First-principles data

When a near-interface V_O–H complex for a-Al$_2$O$_3$ on SnO(001) (SnO side of interface 1, d = 2.7 Å) is calculated with HISS (remark: one site in one model; includes a wider rearrangement of the stack; the passivant doesn't stay bonded at the defect; an unsure charge correction; its depth differs with its charge; not checked against measurements), the ΔE$_{rxn}$ for passivation at E$_F$ = (E$_C$ + E$_V$)/2 of SnO (molecular H$_2$ reservoir, negative = exothermic) is -0.72 eV.
When P$_{\mathrm{Bi}}$ in tellurobismuthite (Bi$_2$Te$_3$) (chemical potentials referenced to the elemental phases) is calculated with HSE06 (remark: not checked against measurements), the E$_{form}$ (E$_F$ at midgap) is 1.31 eV, the equilibrium charge state for a mid-gap Fermi level is 0.00 e and the formation energy in the 0 charge state with the Fermi level at the valence band maximum is 1.31 eV.